Simulation summary

GFN1-xTB (tight binding) predicts that L12 trinickel silicide (+2.4% biaxial strain in the (111) plane) has an elastic strain energy of 4.275 meV atom⁻¹ and a mean in-plane stress σ∥ (positive = tensile) of 1.528 GPa.